DFT results

formula, symmetry, method, result
TiOI, Pmmn, r2SCAN+U+rVV10, hole mass (along a) 1.5 m_e; hole mass (along b) 4.7 m_e; hole mass (along c) 16 m_e
Cs₃S₃Si, C2/m, r2SCAN+rVV10, hole mass (along b) 1.5 m_e; hole mass (at 5° from the normal to the ab plane) 1.6 m_e; hole mass (at 5° from a) 3.5 m_e
δ-strontium metasilicate, -, r2SCAN, hole mass (at 37° from a) 1.2 m_e; hole mass (at 39° from the normal to the ac plane) 22 m_e
LiHg2IO6, R-3, r2SCAN, hole mass (in the ab plane) 2.0 m_e; hole mass (along c) 3.2 m_e
Li₂RbS₄Sb, I4̄2m, r2SCAN+rVV10, hole mass (in the ab plane) 2.6 m_e; hole mass (along c) 3.1 m_e
BrCdSbSr, R3̄m, r2SCAN+rVV10, hole mass (in the ab plane) 0.45 m_e; hole mass (along c) 25 m_e
AtCl₅V₂, Pm, r2SCAN+U+rVV10, hole mass (at 7° from [101]) 1.8 m_e; hole mass (at 7° from [10−1]) 5.8 m_e
TlCaZrF7, Cmcm, r2SCAN, hole mass (along b) 4.0 m_e; hole mass (along c) 9.8 m_e; hole mass (along a) 11 m_e
AmKNb₄O₁₂, Amm2, r2SCAN, hole mass (along b) 3.1 m_e; hole mass (along c) 3.5 m_e; hole mass (along a) 23 m_e
AtBr₃Mn₂, P3̄m1, r2SCAN+U+rVV10, hole mass (in the ab plane) 0.99 m_e
B₃Be₂KO₇, Pmn2₁, r2SCAN, hole mass (along a) 9.8 m_e
C13H8Cl2O, C2/c, r2SCAN+rVV10, hole mass (at 3° from c) 8.7 m_e; hole mass (along b) 15 m_e; hole mass (at 3° from the normal to the bc plane) 38 m_e
SrMnBr4, Cccm, r2SCAN+U+rVV10, hole mass (along c) 0.55 m_e
CrInO₆W, P3̄1c, r2SCAN+U, hole mass (in the ab plane) 7.1 m_e; hole mass (along c) 27 m_e
MnSe₇Y₄, Cm, r2SCAN+rVV10, hole mass (at 2° from the normal to the ab plane) 0.47 m_e; hole mass (at 2° from a) 1.9 m_e; hole mass (along b) 3.0 m_e
B₅Lu₃O₁₂, Pmna, r2SCAN, hole mass (along c) 3.4 m_e; hole mass (along a) 17 m_e; hole mass (along b) 20 m_e
AuTe₂Y, Ima2, r2SCAN+rVV10, hole mass (along a) 0.21 m_e; hole mass (along b) 0.35 m_e; hole mass (along c) 3.8 m_e
C₂₄H₂₂Mn₃N₂₈, C2, r2SCAN+rVV10, hole mass (at 7° from a) 18 m_e; hole mass (along b) 48 m_e
Dy₂HfS₅, Pnma, r2SCAN, hole mass (along c) 0.52 m_e; hole mass (along b) 0.79 m_e; hole mass (along a) 0.99 m_e
O₆Si₂Sn, C2/c, r2SCAN, hole mass (at 3° from c) 1.9 m_e; hole mass (along b) 17 m_e; hole mass (at 3° from the normal to the bc plane) 32 m_e
Co₄LiSb₄V₃, I4̄2m, r2SCAN, hole mass (in the ab plane) 2.3 m_e; hole mass (along c) 1.6 m_e
K₂S₄Sn, C2/m, r2SCAN+rVV10, hole mass (along b) 0.34 m_e; hole mass (at 14° from a) 8.4 m_e; hole mass (at 14° from the normal to the ab plane) 11 m_e
AuBaLaSTe₂, Cmcm, r2SCAN+rVV10, hole mass (along a) 0.29 m_e; hole mass (along b) 0.56 m_e; hole mass (along c) 2.0 m_e
C₂I₂O₂Re, R3̄, r2SCAN+rVV10, hole mass (in the ab plane) 3.7 m_e; hole mass (along c) 13 m_e